{"compound": "orthorhombic Sb2Se3", "space_group": "Pnma", "system": "P on Sb's site, on the 4c site with 6 Se neighbours at a mean 2.95 Å", "method": "HSE06 hybrid DFT", "distance between P and its nearest neighbor Se in the +2 charge state [angstrom]": 2.28, "displacement of P from the lattice site in charge state +2 [angstrom]": 0.93, "distance between P and its nearest neighbor Se in the 0 charge state [angstrom]": 2.29, "displacement of P from the lattice site in charge state 0 [angstrom]": 0.39, "distance between P and its nearest neighbor Se in the -2 charge state [angstrom]": 2.29, "displacement of P from the lattice site in charge state -2 [angstrom]": 1.34}